[DFT (r2SCAN)] Mg on the Si site at the Σ11 (113)[1-10] symmetric tilt grain boundary in fluorite CoSi2, most stable site, one solute atom per 0.94 nm²: shortest Mg-Co distance from the solute = 2.48 Å, shortest Mg-Si distance from the solute = 2.62 Å, Bader charge of the Mg solute = 1.59 e, Voronoi volume of the Mg solute = 16.5 Å³